Simulation summary

Calculations on the CoFe3 (010) surface (Cmcm, #63) (terminated by CoFe3 over CoFe3) with r2SCAN yield a vacuum work function of 4.87 eV. With r2SCAN, we obtain for Al4Zr2C5 (R-3m, #166) a theoretical VBM–CBM gap of 0.00 eV. Calculations on the point defect v_In in Al2InAs3 (Cc, #9) with r2SCAN+rVV10 with HSE06 band edges (remark: further charges may be stable) yield a zero-phonon line for hole capture in charge state 0 of 1.21 eV, a reorganization energy for hole capture by the q = 0 defect of 0.29 eV, an average phonon energy for hole capture in charge state 0 of 22 meV, a lower bound on the HR factor for hole capture at charge 0 of 13.2, a classical activation barrier to radiationless hole capture at a centre of charge 0 of 0.74 eV and an emission maximum assuming radiative hole capture by a center of charge 0 of 0.92 eV. Calculations on the Ta3SiC2 (10-11) surface (P63/mmc, #194) (terminated by Si (out of SiC) over Ta (out of 3 Ta), Ta, C (out of SiC), Ta, C, SiC and 3 Ta) with r2SCAN yield a vacuum work function of 3.88 eV. Calculations on the point defect Va_Zn in columbite-type V2ZnO6 with r2SCAN with HSE06 band edges (remark: further charges may be stable) yield a (+4/+2) thermodynamic transition level above the valence band edge of 0.62 eV, a (+4/+2) thermodynamic transition level below the conduction band edge of 2.88 eV, a (+2/−2) thermodynamic transition level above the valence band edge of 1.30 eV and a (+2/−2) thermodynamic transition level below the conduction band edge of 2.21 eV. With r2SCAN with HSE06 band edges, we obtain for the point defect Cl_O in ordered Mg0.125Cd0.875O (P3m1, #156) (1b position, fractional coordinates 1/3, 2/3, 0.89) (remark: Its formation energy is below zero at every Fermi level, so either the crystal takes up this defect in bulk, or a competing phase that would limit it isn't listed) a (+1/0) thermodynamic transition level above the valence band edge of 1.44 eV and a (+1/0) thermodynamic transition level below the conduction band edge of 0.02 eV. Calculations on the C18H32MnN2O8P2 (001) surface (P-1, #2) (terminated by H (out of HPO) over N (out of H2N), C, H (out of C3H3), C, CH, C, C and 2 H and, on the other side, terminated by H over CH4, C3H2 (out of C3H3), 2 H (out of H2N), PO (out of HPO) and O) with r2SCAN+rVV10 yield a mean specific surface energy of 0.20 J m-2 and an average isotropic surface stress (positive = tensile) of 0.1 N/m. Calculations on the point defect v_Al in AlAg2BS4 (I-4, #82) with HSE06 yield a (+1/−1) thermodynamic transition level above the valence band edge of 1.09 eV, a (+1/−1) thermodynamic transition level below the conduction band edge of 2.14 eV, a (−1/−2) thermodynamic transition level above the valence band edge of 1.51 eV, a (−1/−2) thermodynamic transition level below the conduction band edge of 1.72 eV, a (−2/−3) thermodynamic transition level above the valence band edge of 1.54 eV and a (−2/−3) thermodynamic transition level below the conduction band edge of 1.69 eV. With r2SCAN with HSE06 band edges, we obtain for the point defect v_Al in ordered In1.5Al0.5O3 (R-3, #148) (Wyckoff site 3a, x = 0, y = 0, z = 0) (remark: further charges may be stable) a number of unpaired spins in charge state +2 of 1, a number of unpaired spins in charge state +1 of 0.00, a number of unpaired spins in charge state 0 of 1, a number of unpaired spins in charge state -2 of 1 and a number of unpaired spins in charge state -3 of 0.00. With HSE06, we obtain for interstitial Co (Co_i) diffusion in Ga2O3 (C2/m, #12) (β-phase, triply positive) (remark: r2SCAN's barrier changed by -0.31 eV from the smaller supercell to the larger, so it may not be converged in the cell's size; At the highest saddle the closed shell isn't the lowest electronic state; If the spin changes on the way, to 4 unpaired electrons, the barrier in r2SCAN in the smaller cell could be as low as 1.05 eV; In r2SCAN, in the smaller cell, this record's own spin lies at only 0.96 eV at the highest saddle of the path with 4 unpaired electrons; If the spin changes on the way, to 2 unpaired electrons, the barrier in r2SCAN could be as low as 0.83 eV; If the spin changes on the way, to 2 unpaired electrons, the barrier in HSE06 could be as low as 0.78 eV; In r2SCAN, in the smaller cell, this record's own spin lies at only 0.80 eV at the highest saddle of the path with 2 unpaired electrons) a migration energy barrier along the [0 1 0] direction of 1.86 eV. With r2SCAN, we obtain for the (010) surface of La(SO4)Cl (P21/c) (ending in O (out of SO2) over Cl, SO (out of SO2), O, O, La, La, O, O and SO2) a surface energy per unit area of 0.63 J m-2. With HSE06, we obtain for the point defect H_i in olivine-type Ca2SiS4 a (+1/−1) thermodynamic transition level above the valence band edge of 2.41 eV and a (+1/−1) thermodynamic transition level below the conduction band edge of 1.84 eV. Calculations on Ga at infinite dilution in Ir3Si (I4/mcm, #140) with r2SCAN (remark: it replaces Si; with a chemical potential of -1.7 eV for the replaced atom) yield a solution enthalpy referenced to the pure solute element of -0.60 eV. With r2SCAN, we obtain for the In2Rh3S2 (10-11) surface (R-3m, #166) (terminated by RhIn over S and, on the other side, terminated by S over Rh2In) a mean specific surface energy of 1.22 J m-2 and an average isotropic surface stress (positive = tensile) of 0.9 N/m. With r2SCAN, we obtain for the WMgO4 (001) surface (P2/c, #13) (terminated by O over O, from the bulk band edges) a valence band maximum below the vacuum level of 7.93 eV. With HSE06, we obtain for the point defect S_i in 1T-HfS2 (P-3m1, #164) a (+2/0) thermodynamic transition level above the valence band edge of 0.41 eV and a (+2/0) thermodynamic transition level below the conduction band edge of 1.45 eV.